Interstitial H neighboring substitutional Na on the Sn site in α-SnO (charge 0, C1 symmetry, atom: the defect's Na, with 4 O and 1 H as neighbours) was studied in r2SCAN, where its largest eigenvalue of the on-site force-constant matrix (all other atoms held fixed) equals 6.41 eV/Å², its on-site force constant along the intermediate principal axis (all other atoms fixed) equals 3.25 eV/Å² and its on-site IFC (softest axis, other atoms fixed) equals 2.27 eV/Å². A Cl atom (in Cl4W; bonded to W) of the adsorbed product of the step O-H* + WCl5 → O-WCl4* + HCl on hydroxylated (-111) surface of monoclinic HfO2 with 2.3 terminal and 2.3 bridging OH groups per nm² (adsorbed at a surface density of 0.76 × 10¹⁴ per cm²) was studied in HSE06 ΔSCF on r²SCAN+rVV10 geometries (remark: not checked against measurements; the product may have lower forms), where its Cl 2p3/2 core-electron binding energy shift (ΔCEBE) relative to Cl bound to H in an isolated HCl molecule equals -3.92 eV. Within HSE06, interstitial H near the interface of SiO2 on 4H-SiC(1-100) (5.6 Å into the amorphous SiO2 from interface 2, bonded to 1 O at charge +1, bonded to 1 O at charge -1, Fermi level at the VBM of 4H-SiC, against H2 molecules) (remark: one site in one model; not checked against measurements) is found to have an E_f (q = +1) of -0.64 eV. Within r²SCAN ΔSCF on r²SCAN+rVV10 geometries, a surface Ga atom (bonded to 5 O; 1.7 Å below the adsorbate-free surface's top heavy atom) beside reacted AlCl3 (split into AlCl2 (on Ga and O) and Cl (on Ga)) on pristine β-Ga2O3(010) (adsorbed at a surface density of 0.73 × 10¹⁴ per cm²) (remark: its lab check passed, but had no case like this; the surface is metastable, as it has a lower form; other products may be lower) is found to have a Ga 2p3/2 CLS relative to the substrate component of 0.58 eV, an initial-state part of BE(Ga 2p3/2) − BE(substrate Ga 2p3/2) of 0.60 eV and a Ga 2p3/2 final-state shift vs. the substrate line of -0.02 eV. polar Pca2₁ ZrO2 with cation-site Al and anion-site H fractions of 3.12% and 1.56% respectively (no applied stress, one quasirandom Zr31AlO63H supercell, single-domain homogeneous reversal by way of the T phase (P4_2/nmc)) was studied in LDA (remark: the same calculation in r2SCAN+rVV10 missed its lab check; real films switch at far lower fields), where its forward intrinsic coercive field (maximum-slope estimate from the switching path) equals 9.9 MV/cm and its intrinsic coercive field from the maximum slope of the switching path, backward equals 8.4 MV/cm. the reaction Ta(Cp)* → Ta* + (Cp)* on Si-terminated TaSi2(10-12) precovered with 15.7 Si per nm² (cell cross-section 1.53 nm^2) was studied in RPBE//rev-vdW-DF2 (remark: the surface itself rearranges; the layer has a lower arrangement that the search missed; the layer is metastable; DFT didn't follow the whole path), where its intrinsic activation energy of the surface step, from the adsorbed reactant equals 3.55 eV. Within r²SCAN+rVV10, a gain peak (mostly the Si-H stretch of SiH bonded to three Mo) in the infrared difference spectrum (after less before, reacting groups only, field normal to the surface, 20 cm-1 line width) of the step SiH4 → SiH3* + H* on bare Mo(110) (1.1 nm² cell) (remark: such values missed their lab check in r2SCAN+rVV10; the product may have lower forms) is found to have a harmonic vibrational frequency of 2198 cm⁻¹. Ba on Al's site in luzonite Ga3AlAs4 (space group P-43m) (an ordered alloy) was studied in r²SCAN with HSE06 band edges (remark: this method missed its lab check), where its (0/+) level relative to the valence band maximum equals 0.30 eV, its (0/+) level's depth below the conduction band minimum equals 1.37 eV, its (-/0) level relative to the valence band maximum equals 0.76 eV and its (-/0) level's depth below the conduction band minimum equals 0.91 eV. the reaction ZrCpCl3* + AlI3* → ZrCpCl2* + AlClI3* on Al-terminated D023-ZrAl3(110) was studied in RPBE//rev-vdW-DF2 (remark: the saddle has no imaginary mode on a rigid slab; the saddle is mainly another motion than the bond's breaking; further bonds break past the saddle), where its activation energy relative to the separately adsorbed reactants equals 0.65 eV. Within r²SCAN+rVV10//rev-vdW-DF2, the reaction HCOOH* → HCO* + OH* on Rh(211) precovered with 1.7 (MeCp) per nm² (1.78 nm² cell) (remark: the same calculation in rev-vdW-DF2 missed its lab check on clean surfaces' barriers; the layer has a lower arrangement that the search missed; the slab's lower magnetic state isn't used; the clean surface's cell may differ in width) is found to have a transition-state energy relative to that on the clean surface, both referenced to the gas phase of -0.07 eV. Diffusion of interstitial Ni in c-BN (path: the lowest for long-range travel, charge +2) was studied in r2SCAN (remark: not checked against measurements), where its barrier height for migration equals 1.32 eV. Within HSE06 on r²SCAN geometries, an In atom (bonded to 5 O at 2.06 to 2.26 Å) in amorphous oxide with a metal composition of In:Ga:Zn = 1:4:1 (sample 5, generated by quenching, no defect introduced) (remark: such values missed their lab check, which had only other elements; a learned potential made the glass) is found to have a ¹¹⁵In quadrupolar coupling constant C_Q of 337 MHz.